First-principles data

Calculations on Co$_{6}$Mn$_{6}$Y (space group Immm, no. 71) with r²SCAN + spin-orbit coupling yield an upper bound on (BH)_max of 183 kJ/m³ and a total spin magnetisation (μ₀M_spin) of 0.96 T.